{"formula": "formation of the MoCl2⁺/S⁻ ion pair in electron collisions with free MoSCl2 molecules", "xc": "CCSD(T)//ωB97X-D3(BJ)", "remark": "not checked against measurements; some of this molecule's thresholds have a large triples correction", "thermochemical onset at 0 K [eV]": 11.28}
{"formula": "the gas-phase dissociative electron attachment e⁻ + ZnEt2(thf) → ZnEt(thf) + C2H5⁻", "case": "thf: tetrahydrofuran", "xc": "B2GP-PLYP-D3(BJ)//ωB97X-D3(BJ)", "remark": "not checked against measurements", "thermochemical onset at 0 K [eV]": 3.20}